With PBEsol, we obtain for Cu3Sc2AlSiSe8 (space group P-4) an energy of mixing from Cu3Sc3SiSe8 and Cu3Al3SiSe8 in the P-4 structure of 3.343 meV/atom.
With HSE03, we obtain for Cu3ScAl2SiSe8 (space group P-4) (remark: doubtful: it includes the strain energy of another functional's geometry) an energy of mixing from Cu3Sc3SiSe8 and Cu3Al3SiSe8 in the P-4 structure of 5.941 meV/atom.